1. La3Ni4Si4 [Immm], (015) surface, no spin: r²SCAN surface formation energy 1.23 J m-2
2. Mn₃Ga₂Al [Cmmm, No. 65], (100) surface: r²SCAN surface formation energy 1.48 J m-2
3. BaSi(PO₄)₂ [C2/m, No. 12], (112) surface: r²SCAN surface formation energy 0.84 J m-2
4. Sc₃Cu₂Ga [P3̄m1, No. 164], (011̄3) surface: r²SCAN surface formation energy 1.45 J m-2
5. cubic PtBi₂, (111) surface: r²SCAN surface formation energy 0.71 J m-2
6. Tl₂HfS₃ [P2₁/m, No. 11], (001) surface: r²SCAN surface formation energy 0.10 J m-2
7. Zr3TiFe8 [R3m], (10-17) surface: r²SCAN surface formation energy 2.48 J m-2
8. MoCoP [Pnma, No. 62], (013) surface: r²SCAN surface formation energy 2.36 J m-2
9. Tl₄SeI₂ [Pbam, No. 55], (120) surface: r²SCAN+rVV10 surface formation energy 0.25 J m-2
10. BaBi₂O₆ [P3̄1m, No. 162], (0001) surface: r²SCAN+rVV10 (remark: perhaps lowered by a distortion) surface formation energy 1.59 J m-2
11. TaFePd₆ [P4/mmm, No. 123], (100) surface: r²SCAN surface formation energy 1.92 J m-2
12. Ga₂SiTe [I4̄2d, No. 122], (110) surface: r²SCAN surface formation energy 0.68 J m-2
13. Co2GaSn [Fm-3m], (110) surface: r²SCAN surface formation energy 1.10 J m-2
14. Sr₃MgTa₂O₉ [P3̄m1, No. 164], (011̄2) surface: r²SCAN (remark: may be polar) surface formation energy 1.72 J m-2
15. NdFeRu [Imma, No. 74], (001) surface: r²SCAN surface formation energy 1.55 J m-2
16. Y₂(SeO₃)₂(SeO₄) [C2/c, No. 15], (010) surface: r²SCAN surface formation energy 0.29 J m-2